Computed values

amorphous InGaZnO$_{4}$, O atom (bonded to 3 Ga and 1 Zn; 2.93 Å from the defect) at an O vacancy (charge +2; the missing O was bonded to 1 In, 1 Ga and 2 Zn; nearest metals Ga at 2.0 Å, Zn at 2.1 Å, Zn at 2.2 Å, In at 2.4 Å and Ga at 3.5 Å) by DFT-r2SCAN (remark: such values missed their lab check; a learned potential made the glass) => nuclear quadrupole coupling constant C_Q of ¹⁷O 3.42 MHz, quadrupolar asymmetry parameter η$_{Q}$ 0.67